Q: What does ωB97X-D3(BJ) give for Co(acac)2 + SiH2I2 → Co(acac)I + SiH2IOC(CH3)(CHC(CH3)(O)) (gas phase) (acac: acetylacetonate)?
A: The transition-state entropy at 298 K and 1 bar (relative to the separated reactants, quartet path, step 1 of 2) is -181.8 J/(mol K) and the zero-point contribution to the transition-state enthalpy (relative to the separated reactants, quartet path, step 1 of 2) is 3.1 kJ/mol.

Q: What does ωB97X-D3(BJ) give for the gas-phase ligand exchange Ta((CH3)3CN)(N(CH3)2)3 + SiH2Cl2 → Ta((CH3)3CN)(N(CH3)2)2Cl + SiH2ClN(CH3)2?
A: The entropy of the singlet transition state for step 1 of 2 relative to the separated reactants at 298 K and 1 bar is -193.7 J/(mol K) and the vibrational zero-point term in H(TS) − H(separated reactants) for elementary step 1 of 2 along the singlet route is 7.2 kJ/mol.

Q: What does ωB97X-D3(BJ) give for the gas-phase ligand exchange PtH2(CH3)Cp + BH3 → PtH3Cp + BH2CH3?
A: The S(TS) − S(reactants) at 298 K and 1 bar, singlet path, reactants at infinite separation is -139.3 J/(mol K) and the zero-point term in the enthalpy of activation for the singlet pathway, referenced to separated reactants is 8.2 kJ/mol.

Q: What does ωB97X-D3(BJ) give for the gas-phase ligand exchange Ta(N(CH3)2)5 + SiH2Cl2 → Ta(N(CH3)2)4Cl + SiH2ClN(CH3)2?
A: The entropy of the singlet transition state for step 1 of 2 relative to the separated reactants at 298 K and 1 bar is -205.8 J/(mol K) and the vibrational zero-point term in H(TS) − H(separated reactants) for elementary step 1 of 2 along the singlet route is 10.1 kJ/mol.

Q: What does ωB97X-D3(BJ) give for the gas-phase addition MoO2(pentane-2,4-dionato)2 + NH3 → Mo(NH2O)(pentane-2,4-dionato)2(OH) (acac: acetylacetonate)?
A: The entropy of the singlet transition state for step 1 of 2 relative to the separated reactants at 298 K and 1 bar is -147.8 J/(mol K) and the vibrational zero-point term in H(TS) − H(separated reactants) for elementary step 1 of 2 along the singlet route is 9.0 kJ/mol.

Q: What does ωB97X-D3(BJ) give for the gas-phase ligand exchange Ru(EtCp)(dmpd) + AlCl3 → Ru(EtCp)Cl + Al(dmpd)Cl2 (dmpd: 2,4-dimethylpentadienyl)?
A: The entropy of the singlet transition state for step 1 of 2 relative to the separated reactants at 298 K and 1 bar is -195.6 J/(mol K) and the vibrational zero-point term in H(TS) − H(separated reactants) for elementary step 1 of 2 along the singlet route is 2.8 kJ/mol.

Task: estimate the ωB97X-D3(BJ) result for the gas-phase ligand-exchange reaction Mo(N(CH3)2)4 + AlH3 → MoH(N(CH3)2)3 + AlH2(N(CH3)2).
Answer: entropy of the singlet transition state for step 1 of 2 relative to the separated reactants at 298 K and 1 bar -137.6 J/(mol K) and vibrational zero-point term in H(TS) − H(separated reactants) for elementary step 1 of 2 along the singlet route 7.2 kJ/mol